UCuBa₂O₆ (I4/m); r2SCAN+U; net spin moment 0.00 μ_B/atom
Pb2ZnNiO6 (R3); r2SCAN+U; net spin moment 0.00 μ_B/atom